a mean-field microkinetic model on rev-vdW-DF2 (worse than guessing on published processes) predicts that thermal ALD of rhodium on Rh(111) with [RhCl(CO)2]2 as the precursor and NH3 as the co-reactant (doses: 10 Pa for 2 s then 100 Pa for 10 s, with 5 s purges) (remark: this model missed its lab check; depends on steps whose barriers are unknown; the model has no sink for the precursor's carbon, so any that stays limits growth; by-products leave only because the model's crowding weakens their binding; unlimited, CVD-like growth from an endless supply of gas) has a net number of Rh atoms deposited per unit area per cycle at 300 °C of 4.8 atoms/nm² and a net number of Rh atoms deposited per unit area per cycle at 400 °C of 280 atoms/nm². a mean-field microkinetic model on optB88-vdW//rev-vdW-DF2 (worse than guessing on published processes) gives thermal ALD of RhSi on Si-terminated MnP-type RhSi(011) (axes b < a < c) from Rh(acac)(CO)2, then SiHCl3, then H2 (doses: 10 Pa for 2 s then 100 Pa for 10 s then 100 Pa for 10 s, with 5 s purges, acac: acetylacetonate) (remark: this model missed its lab check; growth from the precursor alone may be false; the precursor already loosens a ligand as it lands; the model has no sink for the precursor's carbon, so any that stays limits growth; some by-products' volatility is assumed; self-limited growth, off the film's composition, with solid SiO2 favoured) a net number of Rh atoms deposited per unit area per cycle at 300 °C of 1.8 atoms/nm² and a net number of Si atoms deposited per unit area per cycle at 300 °C of 0.94 atoms/nm².